Within RPBE, interstitial F at the coherent interface of C54 TiSi2(001) with O-terminated α-quartz SiO2(0001) (one solute per 0.59 nm² of interface, 1:1 surface-cell match, rotation angle 0.1°, SiO2 under -2.9% and -3.4% in-plane strain, a shortest, c longest) (remark: the same calculation in r2SCAN missed its lab check; an idealized interface, with no sites tried inside the SiO2; the conductor would break within itself first; the fracture surfaces are metastable; the bare oxygen-rich face may have a lower form) is found to have a Rice-Wang change in the work of separation per solute atom (negative if embrittling) (solute on the TiSi2 fracture surface) of -1.31 eV.
MnP-type NiSi with Ag substituted on Ni sites at the (110) twin boundary (one segregated atom for every 0.68 nm² of boundary) was studied in RPBE (remark: not checked against measurements; the fracture surfaces are metastable), where its Rice-Wang change in the work of separation per solute atom (negative if embrittling) (solute at its most stable site on either fracture surface) equals -1.45 eV.